Calculated properties

Compound & Symmetry & Theory & Young's modulus of elasticity [GPa] \\
\hline
rhombohedral Ca2NNa5 & R-3m & DFT (r2SCAN) & 18 \\